| Formula | Symmetry | Case | Method | Remark | Result |
|---|---|---|---|---|---|
| an extra Mo atom in amorphous Al3O3N | - | charge +2, mean over cells' lowest sites | DFT-r2SCAN | this method missed its lab check; a learned potential made the glass | d_min(Mo–X), X = any neighbouring atom 2.14 Å |
| Zr (zirconium) | P6_3/mmc | Mo_Zr at the prismatic ⟨a⟩ edge dislocation, b = 1/3⟨11-20⟩, line direction [0001], slip plane (1-100), one defect per 10.2 Å of dislocation line | DFT-PBEsol | - | Mo nearest-neighbour distance at the dislocation core 2.62 Å; Loewdin partial charge of the molybdenum atom at the dislocation core -0.04 e; distance from the dislocation core center to the most stable site 1.6 Å; ΔV/V (Voronoi) of its most favorable site in the clean core -4.2 % |